| compound | symmetry | theory | volume [Å³/atom] |
|---|---|---|---|
| CsRbCd2Sb2 | P4mm | DFT (r2SCAN) | 36 |
| La3Ir7Rh2 | R-3m | DFT (r2SCAN) | 18 |
| AsP | P2_1/m | r2SCAN+D3(BJ) | 23 |
| Mg3CdIr4Rh4Al4 | P-43m | PET-OMat-S (machine-learned potential) | 15 |
| MnFe4 | I4/mmm | MEAM (force field) | 12 |
| Co5Pt2 | C2/m | DFT (PBEsol) | 12 |
| Sc3HfSn2C2 | P3m1 | DFT (r2SCAN) | 18 |
| Fe3CoB4 | Cm | DFT (PBEsol) | 8 |
| MgSc4AgZn2 | R-3m | DFT (PBEsol) | 19 |
| TaAu2Cu | P4mm | EAM (force field) | 16 |
| NiAuSn4 | P21/c | DFT (PBEsol) | 22 |
| Rh3CoGa4 | P4/mmm | DFT (r2SCAN) | 13 |
| ZrTiMoO6 | P1 | DFT (PBEsol) | 10 |
| Ba2Mg2SiGe | Pmc2_1 | MACE-MPA-0 (machine-learned potential) | 29 |
| Cu4Sn3Pb5 | P-43m | DFT (PBEsol) | 24 |
| ScZrRuIr | F-43m | PET-OMAD-S (machine-learned potential) | 17 |